DFT results

When HfMn<sub>3</sub>Co<sub>3</sub>Ru (R-3m, no. 166) is calculated with r2SCAN meta-GGA, the formation enthalpy is -0.2 eV atom⁻¹.
When GaTaO<sub>2</sub> (Cmmm, no. 65) is calculated with r2SCAN meta-GGA, the cell volume per atom is 16 Å³ per atom.
When Na<sub>2</sub>FeO<sub>3</sub> (Cc, no. 9) is calculated with r2SCAN+U, the formation enthalpy is -1.6 eV atom⁻¹.
We ran r2SCAN+rVV10 on AlGe<sub>5</sub>Bi<sub>2</sub> (Cm, no. 8) and found that its cell volume per atom is 26 Å³ per atom.
When MgPNS2 (I41cd) is calculated with r2SCAN+rVV10, the D<sub>calc</sub> is 2.52 g/cm^3, the energy above the lowest-energy combination of other phases is 41 meV atom⁻¹ and the cohesive energy is 4.20 eV atom⁻¹.
We ran r2SCAN meta-GGA on the (001) surface of Ti6Ge5 (Ibam) and found that its E<sub>surf</sub> is 1.7 J/m2.
When HgBH<sub>3</sub>Te (Pnma, no. 62) is calculated with r2SCAN+rVV10, the D<sub>calc</sub> is 5.72 g/cm^3, the energy above the lowest-energy combination of other phases is 81 meV atom⁻¹ and the cohesive energy is 2.75 eV atom⁻¹.
When ScTi<sub>4</sub>Co<sub>3</sub>Pd<sub>12</sub> (R3m, no. 160) is calculated with r2SCAN meta-GGA, the cell volume per atom is 14 Å³ per atom.